Formula  Space group  Functional  Remark  Result  experiment
zinc-blende ZnSe  F-43m  PBE  doubtful  low-frequency dielectric constant 10.8  static permittivity = 9.2 (300 K)
Ru₂PbBaO₆  No. 121  MACE-MPA-0 (machine-learned potential)  -  lowest ω_opt(Γ) (< 0 if imaginary) -59.08 cm^-1  -
Si₃C₂Ge  No. 156  LDA  -  ΔEf 0.12 eV per atom  -
NbCr₃O₇  No. 2  PBE+U  -  a-axis lattice constant 6.054 angstrom; length of lattice vector b 6.497 angstrom; c lattice constant 6.885 angstrom  -